{"formula": "trigonal barium strontium iron oxide Ba2SrFe3O9", "sg": "#164", "case": "+2.25% [11-20]/[1-100] shear strain", "xc": "r2SCAN meta-GGA", "total magnetic moment per atom [μB/atom]": 0.80}
{"formula": "PbTeS4", "sg": "P2/m", "xc": "rev-vdW-DF2", "bulk elastic modulus [GPa]": 32}